{"compound": "Sr2Pd4P3", "space_group": "I-4m2", "method": "DFT-PBEsol", "bulk modulus B0 [GPa]": 112}
{"compound": "CoNi3Ag2Al6", "space_group": "I4mm", "method": "MACE-MPA-0 (machine-learned potential)", "bulk modulus B0 [GPa]": 130}
{"compound": "InGa2P2Sb", "space_group": "Cm", "method": "DFT-PBEsol", "bulk modulus B0 [GPa]": 66}
{"compound": "WTaAs3", "space_group": "C2/m", "method": "PET-OMat-S (machine-learned potential)", "bulk modulus B0 [GPa]": 122}
{"compound": "Ag3Cu", "space_group": "P-6m2", "method": "PET-OMAD-S (machine-learned potential)", "bulk modulus B0 [GPa]": 121}
{"compound": "Ga5As4Sb", "space_group": "I-4m2", "method": "SevenNet-0 (machine-learned potential)", "bulk modulus B0 [GPa]": 52}
{"compound": "Nb2AsP", "space_group": "C2", "method": "DFT-PBEsol", "bulk modulus B0 [GPa]": 190}
{"compound": "Y5ScGa2O2", "space_group": "Amm2", "method": "MACE-MPA-0 (machine-learned potential)", "bulk modulus B0 [GPa]": 74}
{"compound": "Mg6SeS2Te3", "space_group": "P31m", "method": "DFT-PBEsol", "bulk modulus B0 [GPa]": 43}
{"compound": "La2PbO5", "space_group": "Pbam", "method": "DFT-PBEsol", "bulk modulus B0 [GPa]": 144}
{"compound": "Mn3Pd7", "space_group": "C2/m", "method": "DFT-PBEsol", "remark": "not the ground state", "bulk modulus B0 [GPa]": 172}
{"compound": "Pb4CdS5", "space_group": "Immm", "method": "PET-MAD-S 1.6 (machine-learned potential)", "bulk modulus B0 [GPa]": 58}